Simulation summary

CaZrTeO6 (space group P312); optPBE-vdW; second-order elastic constant C$_{33}$ 100.2 GPa; second-order elastic constant C$_{44}$ 40.21 GPa; Poisson's ratio from the Hill-averaged bulk and shear moduli 0.290; v$_L$ (polycrystal) 5.845 km s⁻¹; isotropic aggregate V$_S$ 3.177 km s⁻¹; Debye temperature from elastic constants 436.7 K
MgPd5Te (space group P4/mmm); r2SCAN; average volume per atom 17 Å³ per atom